Simulation summary

Task: estimate the rev-vdW-DF2 result for an ordered monolayer of the phosphonic acid C6H2F5O3P (R-PO(OH)2 → RPO3H* + ½ H2, R = pentafluorophenyl) on bare Cu(111) substrate (remark: not checked against measurements; a small difference, which magnifies errors).
Answer: reaction energy per added molecule (on going from 2.60 to 3.04 per nm², negative if favourable) -3.6 eV and reaction energy per added molecule (on going from 3.04 to 3.64 per nm², negative if favourable) -2.0 eV

Task: estimate the BEEF-vdW on rev-vdW-DF2 geometries result for an ordered monolayer of the amine C6H7N (R-NH2 → RNH2*, R = phenyl) on bare Mo(110) (remark: not checked against measurements; a small difference, which magnifies errors).
Answer: reaction energy per added molecule (on going from 3.58 to 4.09 per nm², negative if favourable) -0.8 eV and reaction energy per added molecule (on going from 4.09 to 4.77 per nm², negative if favourable) -1.3 eV